Compound	Symmetry	System	Theory	Remark	Result
HgZn3Te4	Pmm2	As substituting for Te (next to 2 Hg and 2 Zn), 1 in 16	DFT (r2SCAN)	doubtful	energy of substitution 0.98 eV
Cu5Pt5Y2	Pmmm	neutral Pt antisite on the Cu site (next to 3 Cu and 5 Pt), 24-atom supercell, elemental reference states	DFT (r2SCAN)	-	defect formation energy -0.37 eV